G0W0@ωB97X-D3(BJ)//ωB97X-D3(BJ) run on gaseous GeH(OH), name: hydrido(hydroxo)germanium (remark: not checked against measurements) finished: IE of occupied level 6, numbered from the top with degenerate levels merged = 30.8 eV